Calculated properties

r²SCAN run on Mg2Rh4GaGe (P4/mmm, #123) finished: principal component of the electric field gradient at the rhodium site = 1.11 ×10²¹ V/m², asymmetry parameter of the electric field gradient at Rh = 0.97, principal component of the electric field gradient at the gallium site = -0.17 ×10²¹ V/m², asymmetry parameter of the electric field gradient at Ga = 0.00, modulus of the gallium nuclear quadrupole coupling e²Qq/h = 0.713 MHz, highest-frequency Ga NQR line = 0.357 MHz
r2SCAN+rVV10 run on RbLiTcCl6 (P-31c, #163) finished: principal component of the electric field gradient at the rubidium site = -3.74 ×10²¹ V/m², asymmetry parameter of the electric field gradient at Rb = 0.00, modulus of the rubidium nuclear quadrupole coupling e²Qq/h = 12.1 MHz, highest-frequency Rb NQR line = 6.04 MHz, principal component of the electric field gradient at the lithium site = 0.011 ×10²¹ V/m², asymmetry parameter of the electric field gradient at Li = 0.03
r2SCAN+U run on Fe3O2(PO4)2 (P21/c, #14) finished: principal component of the electric field gradient at the phosphorus site = 1.90 ×10²¹ V/m², asymmetry parameter of the electric field gradient at P = 0.91
r²SCAN run on NaAgGa2O4 (I-4) finished: principal component of the electric field gradient at the sodium site = 1.44 ×10²¹ V/m², asymmetry parameter of the electric field gradient at Na = 0.00, modulus of the sodium nuclear quadrupole coupling e²Qq/h = 3.62 MHz, highest-frequency Na NQR line = 1.81 MHz, principal component of the electric field gradient at the silver site = 8.01 ×10²¹ V/m², asymmetry parameter of the electric field gradient at Ag = 0.00